V2MoCr in Fm-3m, +1.5% [110] uniaxial strain, lateral dimensions fixed; DFT-PBEsol (remark: without LO-TO splitting); highest-frequency Γ mode without LO–TO splitting 301 1/cm
Ba3SeTe2 in Immm; DFT-r2SCAN (remark: without LO-TO splitting); highest-frequency Γ mode without LO–TO splitting 111 1/cm
ordered Ge0.5Sn0.5S in C2/m; DFT-PBEsol (remark: without LO-TO splitting); highest-frequency Γ mode without LO–TO splitting 242 1/cm
Co3AgC in Pm-3m; MACE-MPA-0 (machine-learned potential) (remark: without LO-TO splitting); highest-frequency Γ mode without LO–TO splitting 495 1/cm
Hg2ZnSe3 in P3m1, under 2 GPa; DFT-PBEsol (remark: without LO-TO splitting); highest-frequency Γ mode without LO–TO splitting 224 1/cm
PbZn3TeSe3 in Pm; BEEF-vdW (remark: doubtful: the result may have an error that comes from the set-up or the analysis; without LO-TO splitting); highest-frequency Γ mode without LO–TO splitting 196 1/cm
ordered Cd2Sn0.5Si0.5O4 in I-4, lattice fixed to that of Zn4SnSiO8; DFT-PBEsol (remark: without LO-TO splitting); highest-frequency Γ mode without LO–TO splitting 876 1/cm
ScCoIr2B2 in Cccm, +2% (010) biaxial strain; PET-OMat-S (machine-learned potential) (remark: without LO-TO splitting); highest-frequency Γ mode without LO–TO splitting 769 1/cm